DFT results

| formula | space group | system | method | negative of the reaction energy for O2 uptake [eV per molecule] | first-step gravimetric O2 capacity [%] |
|---|---|---|---|---|---|
| Ba3MoN3 | P6_3/m, no. 176 | species: O2 | r2SCAN | 11.16 | 1.1 |